{"compound": "rhombohedral TbBiO₃", "space_group": "#148", "method": "hybrid DFT (HSE06)", "remark": "4f levels left out", "calculated minimum direct band gap [eV]": 4.10, "calculated band-gap energy (incl. SOC) [eV]": 3.91}
{"compound": "orthorhombic ordered In₀.₈Ga₀.₂N", "space_group": "#33", "method": "Meep, on r2SCAN+rVV10 with the gap of HSE06", "wire-grid polarizer extinction ratio at 193 nm [dB]": 44.5, "wire-grid transmission for the passed polarisation at 193 nm [%]": 27}
{"compound": "AlS3O9Cl3", "space_group": "P-3", "system": "element: S, hole: whole", "method": "r2SCAN, with a whole hole", "S K-edge E0 (first inflection, FCH) [eV]": 2477.5, "full-core-hole first-peak position in S 1s XAS [eV]": 2478.0, "absorption cross-section at the first S K-edge peak with a full core hole [Mb]": 0.293, "photon energy of the most intense S 1s NEXAFS resonance with a full core hole [eV]": 2480.9}
{"compound": "Bi2Hg4TaO2F8", "space_group": "Pc", "method": "r2SCAN+rVV10", "average volume per atom [Å3/atom]": 16.9}